Within DFT-r2SCAN, cleavage through a sheet of Ge on Si sites in the (111) plane of Si [#227] (Ge coverage 3.9 atoms nm⁻² or 1 per 2 primitive 1×1 cells, no net cell charge, cleavage through a 2.36 Å interlayer gap) (remark: not checked against measurements) is found to have a W_sep(with Ge) − W_sep(pure) per Ge atom for rigid cleavage of -0.16 eV, a theoretical cohesive strength for rigid-block separation of 21.5 GPa and a relative change in maximum cleavage stress compared with the pristine crystal of -3.2 %.